Within r²SCAN+rVV10, Bi2In2Sn3 (Pnnm) is found to have a quadrupole coupling size (Bi) of 166 MHz and a highest NQR line (Bi) of 26.8 MHz.
Within r²SCAN+rVV10, AuCsI2 (C2/m) is found to have a quadrupole coupling size (I) of 862 MHz and a highest NQR line (I) of 258 MHz.
NbMnRh6 (P4/mmm) was studied in DFT-r2SCAN, where its quadrupole coupling size (Mn) equals 2.56 MHz and its highest NQR line (Mn) equals 0.768 MHz.
Within r²SCAN+rVV10, Rb2Se3Zr (Cmcm) is found to have a quadrupole coupling size (Zr) of 13.9 MHz and a highest NQR line (Zr) of 3.74 MHz.